Computed values

Formula & Case & Method & Remark & Result \\
\hline
InGaZnO4 in the R3m structure with 11.1% Ge occupancy of the Zn positions (dopant density 1.4×10²¹ cm⁻³) & gallium and zinc occupying different crystal layers, neutral dopant superlattice, r2SCAN cell parameters of the undoped host, SOC excluded & DFT-r2SCAN & the same calculation in HSE06 missed its lab check & rise of the absorption edge (undoped host with as many electrons in rigid bands) 1.882 eV; optical effective mass (undoped host with as many electrons in rigid bands) 0.639 m_e; unscreened plasma energy (undoped host with as many electrons in rigid bands) 2.42 eV \\
InP (F-43m) at a substitutional Cd doping level of 7.3×10²⁰ cm⁻³ (In-site dopant fraction x = 3.7%) & regular array of uncharged dopant atoms, r2SCAN+rVV10-optimized cell of the undoped host, spin-orbit effects omitted & HSE06 on r2SCAN geometries & this method missed its lab check & rise of the absorption edge 0.327 eV; optical effective mass of the holes 0.502 m_e; unscreened plasma energy 1.41 eV \\
Ge-doped InGaZnO4 (R3m, 6.25% of Ga sites, 7.7×10²⁰ cm⁻³) & gallium and zinc occupying different crystal layers, neutral dopant superlattice, r2SCAN cell parameters of the undoped host, SOC excluded & DFT-r2SCAN & the same calculation in HSE06 missed its lab check & rise of the absorption edge (undoped host with as many electrons in rigid bands) 1.005 eV; optical effective mass (undoped host with as many electrons in rigid bands) 0.391 m_e; unscreened plasma energy (undoped host with as many electrons in rigid bands) 1.64 eV \\
Si-substituted GaAs (F-43m, As-site dopant fraction 6.25%, dopant concentration 1.4×10²¹ cm⁻³) & regularly spaced neutral dopants, constrained to the pristine r2SCAN cell, no SO coupling & LAK on r2SCAN geometries & the same calculation in HSE06 missed its lab check & rise of the absorption edge (undoped host with as many holes in rigid bands) 0.627 eV; optical effective mass (undoped host with as many holes in rigid bands) 0.453 m_e; unscreened plasma energy (undoped host with as many holes in rigid bands) 2.05 eV \\
Ge (Fd-3m) doped with 1.85 at.% substitutional As (8.1×10²⁰ cm⁻³) & neutral dopants in a periodic supercell, undoped r2SCAN lattice parameters, without SOC, CBM taken at L & HSE06 on r2SCAN geometries & this method missed its lab check & rise of the absorption edge (undoped host with as many electrons in rigid bands) 0.502 eV; optical effective mass (undoped host with as many electrons in rigid bands) 0.176 m_e; unscreened plasma energy (undoped host with as many electrons in rigid bands) 2.52 eV \\
GaAs (F-43m) at a substitutional Ge doping level of 6.9×10²⁰ cm⁻³ (As-site dopant fraction x = 3.12%) & regularly spaced neutral dopants, constrained to the pristine r2SCAN cell, no SO coupling & DFT-r2SCAN & the same calculation in HSE06 missed its lab check & rise of the absorption edge (undoped host with as many holes in rigid bands) 0.417 eV; optical effective mass (undoped host with as many holes in rigid bands) 0.409 m_e; unscreened plasma energy (undoped host with as many holes in rigid bands) 1.52 eV \\
Ti-substituted In2O3 (Ia-3, 3.12% of In atoms replaced, dopant density 9.5×10²⁰ cm⁻³) & neutral impurity under periodic boundary conditions, site surrounded by 6 O, site-symmetry group 2, cell held at the undoped r2SCAN lattice, without spin-orbit coupling & DFT-r2SCAN & the same calculation in HSE06 missed its lab check; another form is close in energy, and other methods may prefer it & rise of the absorption edge (undoped host with as many electrons in rigid bands) 1.221 eV; optical effective mass (undoped host with as many electrons in rigid bands) 0.389 m_e; unscreened plasma energy (undoped host with as many electrons in rigid bands) 1.84 eV \\
Ge (Fd-3m) with In on 1.56% of the Ge sites (6.8×10²⁰ cm⁻³) & periodic array of neutral dopants, at the undoped r2SCAN lattice, no spin-orbit coupling, conduction band edge taken at L & DFT-r2SCAN & the same calculation in HSE06 missed its lab check & rise of the absorption edge (undoped host with as many holes in jellium) 0.644 eV; optical effective mass (undoped host with as many holes in jellium) 0.288 m_e; unscreened plasma energy (undoped host with as many holes in jellium) 1.81 eV \\
InAs (F-43m) at a substitutional Be doping level of 5.6×10²⁰ cm⁻³ (In-site dopant fraction x = 3.12%) & regular array of uncharged dopant atoms, r2SCAN+rVV10-optimized cell of the undoped host, spin-orbit effects omitted & TASK on r2SCAN geometries & the same calculation in HSE06 missed its lab check & rise of the absorption edge (undoped host with as many holes in rigid bands) 0.365 eV; optical effective mass (undoped host with as many holes in rigid bands) 0.460 m_e; unscreened plasma energy (undoped host with as many holes in rigid bands) 1.29 eV \\